| Compound | Symmetry | Case | Theory | Remark | Result |
|---|---|---|---|---|---|
| monoclinic HfO₂ | P2₁/c | (Ta_Hf–Hᵢ) defect complex, spin magnetic moments of 1 and 2 μB in charge states -1 and -2, respectively, metastable in charge state -1 | DFT (r2SCAN) | the pair isn't bound at some charges; from an extrapolated curve; such values missed their lab check | relaxation energy (charge -2, from the geometry of charge -1) 0.68 eV; Huang Rhys factor (charge -2, from the geometry of charge -1) 16 |
| alpha-quartz SiO₂ | P3₂21 | (C_O–Liᵢ) defect complex, overall spin moment 0 μB when the defect charge is +3, 1 μB when it is +2 | HISS | the same atoms are lower as another defect; one charge is never the lowest (negative U); the pair isn't bound at some charges; an unsure charge correction; such values missed their lab check | relaxation energy (charge +3, from the geometry of charge +2) 1.54 eV; Huang Rhys factor (charge +3, from the geometry of charge +2) 22; effective phonon energy (charge +3, along the +3/+2 configuration coordinate) 62 meV; relaxation energy (charge +2, from the geometry of charge +3) 1.58 eV; Huang Rhys factor (charge +2, from the geometry of charge +3) 22; effective phonon energy (charge +2, along the +3/+2 configuration coordinate) 66 meV |